{"compound": "TiSi₂", "space_group": "Fddd", "system": "randomly distributed substitutional Mo on Ti sites, 9% of Ti sites, equivalent to 2.9 per 100 total lattice sites", "method": "PBEsol", "typical Mo–Mo NN distance [Å]": 4.45, "typical interatomic distance from molybdenum to the closest titanium atom [Å]": 3.17, "typical interatomic distance from molybdenum to the closest silicon atom [Å]": 2.54, "typical Ti–Ti NN distance [Å]": 3.17, "typical interatomic distance from titanium to the closest silicon atom [Å]": 2.53, "typical Si–Si NN distance [Å]": 2.51}